Pb2MgSe2Te (P-3m1, #164) (ε_[0001] = +0.8%, uniaxial) was studied in GGA-PBEsol, where its average electron effective mass equals 0.20 m_e.